Crystal	Space group	Case	Theory	Result
Li2HfN2	P-3m1	-	r2SCAN meta-GGA	computed direct gap E$_{g}$,dir 3.172 eV
Rb$_{2}$NaInBr$_{4}$	P2/m	-	DFT-LDA	electron band mass 0.58 m_e
SrRhO6I	P312	-	r2SCAN meta-GGA	hole effective mass (harmonic mean over directions) 3.545 m_e
Sc3SeP2	Immm	-	MACE-MPA-0 (machine-learned potential)	ΔE$_{f}$ -1.6 eV per atom
In$_{5}$NAs$_{4}$	R3m	-	HSE06 hybrid DFT	ΔE$_{f}$ -0.1 eV per atom
Zn2PbSeS3	Cm	on the lattice of Zn2SnSeS3	evGW@r2SCAN	computed band gap 1.7 eV
ordered Hf$_{0.5}$Ti$_{0.5}$Se$_{2}$	C2/m	with the lattice vectors of HfSnSe$_{4}$	HISS	computed direct gap E$_{g}$,dir 1.149 eV
Na$_{2}$LiRhH$_{6}$	P$\bar{3}$m1	biaxially strained by -0.8% in the (0001) plane	HSE06 hybrid DFT	lowest optical phonon frequency at Γ (imaginary shown as negative) 134.7 1/cm